Simulation summary

[r²SCAN] LaZn2NbN4 (I-42m): calculated density = 6.39 g/cm^3, energy above the lowest-energy combination of other phases = -9 meV/atom, cohesive energy of the solid = 4.95 eV per atom
[r2SCAN+rVV10] MgBeTe2 (I-42d), temperature: 300: lattice thermal conductivity κL in the c direction at 300 K from the phonon BTE with the r2SCAN functional = 14.14 W m-1 K-1
[Meep, on r2SCAN with the gap of HSE06] AgCuO3 (Cc), gap: HSE06, wavelength: 365, period: 100, width: 30, height: 150: ER of the wire-grid polarizer (WGP) at 365 nm = 35.8 dB, WGP transmission T (λ = 365 nm) = 62 %
[HSE] anatase-type tin(IV) oxide (I41/amd), temperature: 300, grain: 20: c-axis κl at T = 300 K obtained by solving the BTE at the HSE06 level = 19.28 W m-1 K-1; vs expt.: SnO2 (tetragonal, P42/mnm): thermal conductivity = 51.4 W/(m K) (single crystal, along c, 298 K, laser flash)